Simulation summary

* ThSi2-type Si$_2$U: GGA-PBEsol (remark: without LO-TO splitting) highest-frequency Γ mode without LO–TO splitting 509 cm^-1